Calculated properties

According to PBEsol (partly with r²SCAN force constants) + T-matrix and Boltzmann transport, Ba_C in 4H-silicon carbide (4H polytype, hexagonal (h) C site, charge +2, 2 unpaired electrons, no free-carrier scattering, 1e20 defects/cm³) (remark: the same calculation in r2SCAN missed its lab check on dopants that give free carriers; the defect's scattering is probably a little low; leaves out scattering by the defect's spin or reorientation; from a small supercell, whose images affect the defect strongly; sensitive to a small gap between the defect's levels) has a κL (⊥ c, 300 K) of 114 W/(m·K) and a κph(300 K) along c of 107 W/(m·K).
According to r²SCAN + T-matrix and Boltzmann transport, C_i in β-gallium(III) oxide [C2/m] (charge +4, no free-carrier scattering, averaged over directions) (remark: this method missed its lab check on dopants that give free carriers; the defect's scattering is probably a little low) has a lattice contribution to the thermal conductivity at 300 K with 1 × 10¹⁷ defects per cm³ of 18.7 W/(m·K), a lattice thermal conductivity (LTC) with 1 × 10^18 defects/cm^3 at T = 300 K of 18.4 W/(m·K), a lattice thermal conductivity κl (300 K, 1e19 defects/cm³) of 16.3 W/(m·K), a κ_latt(300 K) at a defect concentration of 1×10²⁰ cm⁻³ of 9.48 W/(m·K) and a 300 K lattice thermal conductivity at a defect density of 1E21 cm-3 of 3.52 W/(m·K).
According to PBEsol (partly with r²SCAN force constants) + T-matrix and Boltzmann transport, Al on Zn's site in ZnInGaO4 [R3m] (ordered model, charge +1, no free-carrier scattering, 1e20 defects/cm³) (remark: the same calculation in r2SCAN missed its lab check on dopants that give free carriers; the defect's scattering is probably a little low; the real, disordered material conducts heat much less well) has a κph(300 K) along c of 15.7 W/(m·K).
According to PBEsol (partly with r²SCAN force constants) + T-matrix and Boltzmann transport, Pt on Ga's site in wurtzite GaN [P63mc] (charge -1, 2 unpaired electrons, no free-carrier scattering, 1e20 defects/cm³) (remark: the same calculation in r2SCAN missed its lab check on dopants that give free carriers; the defect's scattering is probably a little low; leaves out scattering by the defect's spin or reorientation) has a κL (⊥ c, 300 K) of 59.1 W/(m·K) and a κph(300 K) along c of 60.2 W/(m·K).
According to PBEsol (partly with r²SCAN force constants) + T-matrix and Boltzmann transport, Pt on Al's site in α-Al2O3 [R-3c] (charge -3, Pt relaxed off the site, no free-carrier scattering, 1e20 defects/cm³, averaged over directions) (remark: the same calculation in r2SCAN missed its lab check on dopants that give free carriers; may not be converged in the phonon mesh) has a lattice thermal conductivity κL at 300 K in the mass-only approximation for defect scattering of 25.8 W/(m·K).